Ag4In4Se3S5 (space group P1) by WC (remark: doubtful: it includes the strain energy of another functional's geometry) → energy of mixing from AgInS2 and AgInSe2 in the Pna21 structure 1.688 meV/atom
Ag2In2Se3S (space group Pc) by DFT-HSE06 → energy of mixing from AgInS2 and AgInSe2 in the Pna21 structure 0.642 meV/atom